Computed values

Q: What does r²SCAN+rVV10 give for a free-standing (001) film of 5 cation layers cut from polar orthorhombic (Pca21) ZrO2 (polar axis c, bare, faces named by its polarization as cut) (remark: not checked against measurements; the film left that phase as it relaxed, and what it became depends on the search)?
A: The half the slab's total excess 2D stress along the 5.06 Å lattice vector (tensile positive) is -1.27 N/m, the excess in-plane normal force per unit width per face perpendicular to the 5.06 Å cell edge (positive in tension) is 4.33 N/m and the magnitude of the shear component of the excess stress per face along the 5.06 Å axis is 3.53 N/m.

Task: estimate the r²SCAN+rVV10 result for a free-standing (001) film of 6 cation layers cut from tetragonal (P42/nmc) Hf0.5Zr0.5O2 (indexed on a 3.6 × 3.6 × 5.2 Å cell, Hf and Zr in alternate planes, with 3 H2O taken up on each face per 26 Å² cell) (remark: not checked against measurements; the film left that phase as it relaxed, and what it became depends on the search).
Answer: half the slab's total excess 2D stress along the 5.06 Å lattice vector (tensile positive) -2.82 N/m, excess in-plane normal force per unit width per face perpendicular to the 5.06 Å cell edge (positive in tension) -0.04 N/m and magnitude of the shear component of the excess stress per face along the 5.06 Å axis 0.02 N/m